Task: estimate the PBEsol+D3(BJ) result for ordered Al<sub>0.75</sub>Ga<sub>0.25</sub>N (P-43m) (remark: doubtful: it includes the strain energy of another functional's geometry).
Answer: excess enthalpy over a mechanical mixture of F-43m AlN and F-43m GaN 1.101 meV/atom

Task: estimate the SevenNet-0+D3(BJ) (machine-learned potential) result for CuAu-ordered AlGaN2 (P-4m2).
Answer: excess enthalpy over a mechanical mixture of F-43m AlN and F-43m GaN -11.36 meV/atom